First-principles data

crystal; space group; system; functional; remark; result
CdSc2SnO6; P-3m1; -; r2SCAN+rVV10; doubtful: it includes the strain energy of another functional's geometry; formation energy -2.6 eV/atom
monoclinic lithium metaborate; -; uniaxial strain ε = -2.25% along [001]; PBEsol; -; "energy relative to the unstrained cell 0.978 meV/atom; uniaxial stress, positive in tension -0.943 GPa"